First-principles data

GGA-PBEsol predicts that monoclinic ordered Cd0.75Zn0.25Se (Pm, #6) (at 4 GPa) (remark: without LO-TO splitting) has a highest optical phonon frequency at Γ of 236 1/cm. SevenNet-0 (machine-learned potential) gives monoclinic Ti5SnAs6 (C2/m, #12) (remark: without LO-TO splitting) a highest optical phonon frequency at Γ of 259 1/cm. GGA-PBEsol predicts that orthorhombic ordered Mg0.5Cd0.5Se0.25Te0.75 (Fmm2, #42) (+2.4% biaxial strain in the (001) plane) (remark: without LO-TO splitting) has a highest optical phonon frequency at Γ of 263 1/cm. PET-OMAD-S (machine-learned potential) predicts that hexagonal SrAu2 (P6/mmm, #191) (-1% biaxial strain in the (0001) plane) (remark: without LO-TO splitting) has a highest optical phonon frequency at Γ of 139 1/cm. LDA+U gives orthorhombic ordered Sn0.5Si0.5O2 (Cmmm, #65) (remark: without LO-TO splitting) a highest optical phonon frequency at Γ of 848 1/cm. GGA-PBEsol predicts that rock salt YSe (Fm-3m, #225) (-2% biaxial strain in the (001) plane) (remark: without LO-TO splitting) has a highest optical phonon frequency at Γ of 240 1/cm. GGA-PBEsol gives pyrite-type RuS2 (remark: without LO-TO splitting) a highest optical phonon frequency at Γ of 439 1/cm. MACE-MPA-0 (machine-learned potential) predicts that tetragonal AgPdGa6 (P4/mmm, #123) (remark: without LO-TO splitting) has a highest optical phonon frequency at Γ of 235 1/cm.